With rMS-RPBEl, we obtain for Rh_Pt (site 2 of 2) in monoclinic HfSnPt2Se8 (hafnium tin platinum selenide) (P2/m, No. 10) (sublattice concentration 1/4) (remark: doubtful: it includes the strain energy of another functional's geometry) a substitution energy of 0.2 eV. With MACE-MPA-0+D3(BJ) (machine-learned potential), we obtain for Ag_Ti in 1T-titanium disulfide (sublattice concentration 1/9) a substitution energy of 5.3 eV. With GGA-PBEsol, we obtain for Ag substituting for Ga in FeCo2Ga (Fm-3m) (1 in 8) a substitution energy of 2.3 eV. Calculations on Pt_Co in cubic intermetallic ScNbCo4 (F-43m, No. 216) (sublattice concentration 1/16) with HSE yield a substitution energy of -1.7 eV. With PET-MAD-S 1.6 (machine-learned potential), we obtain for Cd_Nb in A15 Nb3Ir (sublattice concentration 1/24) a substitution energy of 1.2 eV. Calculations on Na substituting for Mg (site 2 of 3) in Mg3Cd3Se2Te4 (P3m1) (1 in 9) with r²SCAN yield a substitution energy of 1.6 eV. With r²SCAN, we obtain for S_O (site 5 of 7) in monoclinic LaTi3O7 (lanthanum titanium oxide) (P21/m, No. 11) (sublattice concentration 1/28) a substitution energy of 3.9 eV. With vdW-DF-cx, we obtain for Al_Mg in rhombohedral intermetallic Mg2NiCu3 (R-3m, No. 166) (sublattice concentration 1/8) (remark: doubtful: it includes the strain energy of another functional's geometry) a substitution energy of -0.1 eV. Calculations on Se_P in orthorhombic Ga6N3P2As (C222, No. 21) (sublattice concentration 1/4) with r2SCAN+D4 (remark: doubtful: it includes the strain energy of another functional's geometry) yield a substitution energy of 0.8 eV. With r²SCAN, we obtain for Au substituting for Zn (site 1 of 4) in Cd2Zn4S3Se3 (Pm) (1 in 8) a substitution energy of 2.7 eV. With r²SCAN, we obtain for Zn_Al (site 1 of 2) in tetragonal ordered RhIn0.2Al0.8 (P4/mmm, No. 123) (sublattice concentration 1/16) a substitution energy of 1.1 eV. Calculations on B_C in gamma-molybdenum monocarbide (sublattice concentration 1/18) with GGA-PBEsol yield a substitution energy of 0.7 eV.